An O atom (bonded to 2 Ga and 2 Zn; to 2 Ga and 1 Zn without the defect; 3.68 Å from the defect) at interstitial H (charge -1; as a hydroxyl; nearest metals Ga at 2.4 Å, Zn at 2.5 Å, Zn at 2.6 Å, In at 2.7 Å and In at 2.8 Å) in InGaZnO₄ quenched into the amorphous state at 3 K ps⁻¹ was studied in LAK on r²SCAN geometries (remark: such values missed their lab check; a learned potential made the glass; metals trap two of the electrons, and in HSE06 such forms are almost never as stable as charge +1; includes a lasting rearrangement of the glass), where its oxygen-17 quadrupolar coupling C_Q equals 2.74 MHz.